First-principles data

Compound, System, Method, Remark, ⟨ICOHP⟩ of intact Si–O back bonds before modification (lifted surface Si bearing 2 added Cl) [eV], Average ICOHP(Si–O) after modification over the back bonds that remain intact for a lifted surface Si bound to 2 added Cl [eV]
"α-quartz SiO2(0001) with 9.7 geminal silanols per nm², following Cl-for-OH substitution at 9.7 per nm²", 1.44 nm² cell, r²SCAN+rVV10, "a rebuilt layer, which a real surface needn't reach; from a provisional projection", -9.14, -8.57